Computed values

At the HSE06+SOC level, conduction electrons in cubic NbLi₃O₄ (space group No. 217) shows a thermoelectric power at 600 K and a carrier density of 1e+18 cm⁻³ of -709 μV K⁻¹, a thermoelectric power at 600 K and a carrier density of 1e+19 cm⁻³ of -511 μV K⁻¹, a thermoelectric power at 600 K and a carrier density of 1e+20 cm⁻³ of -314 μV K⁻¹ and a thermoelectric power at 600 K and a carrier density of 1e+21 cm⁻³ of -130 μV K⁻¹.
According to r2SCAN+rVV10, CdI2-type ZrTe₂ (at 600 K) has a median heat-carrier MFP of 21 nm, a median vg (heat carriers) of 1.8 km s⁻¹ and a median lifetime of heat-carrying phonons of 9.2 ps.